* In4P3As on Ga3InAs3Sb at −1.5% strain, cation first: GGA-PBEsol barrier layer strain (absolute value) 2.36 %